cubic thallous iodide | PBE0 | energy of formation: -0.72 eV per atom [experimental value: TlI (rhomb, Cmcm): formation enthalpy -123.7 kJ/mol (298 K)]
tetragonal Ag2BeSnS4 [I-42m] | r2SCAN meta-GGA | energy of formation: -0.51 eV per atom
tetragonal Sc2Mg2Hf [I4/mmm] | r2SCAN meta-GGA | energy of formation: -0.03 eV per atom
monoclinic Sb4P3S [Pm] | r²SCAN+rVV10 | energy of formation: 0.08 eV per atom
Sr3IrO6 [P21/c] | r2SCAN meta-GGA | energy of formation: -2.29 eV per atom
tetragonal MgZrAg [P4/nmm] | r2SCAN meta-GGA | energy of formation: -0.14 eV per atom
AgMn4Se8 [F-43m] | r2SCAN meta-GGA | energy of formation: -0.62 eV per atom
Ga2Hf5N3 [R-3m] | r2SCAN meta-GGA | energy of formation: -1.34 eV per atom
Heusler Cu2MnIn | r2SCAN meta-GGA | energy of formation: -0.06 eV per atom
tetragonal La2GdSi2 [P4/mbm] | r2SCAN meta-GGA | energy of formation: -0.74 eV per atom
orthorhombic La6ZnSi2 [Ama2] | r2SCAN meta-GGA | energy of formation: -0.47 eV per atom
monoclinic AgAlTeS [Cc] | HSEsol | energy of formation: -0.65 eV per atom
Hf3Rh4Si4 [Immm] | r2SCAN meta-GGA | energy of formation: -1.05 eV per atom
tetragonal Sr3AlO4F [I4/mcm] | HSE06 hybrid DFT | energy of formation: -3.15 eV per atom
tetragonal Zr5N4 [I4/m] | r2SCAN meta-GGA | energy of formation: -1.76 eV per atom
BaMg2In2 [I4/mmm] | r²SCAN+rVV10 | energy of formation: -0.42 eV per atom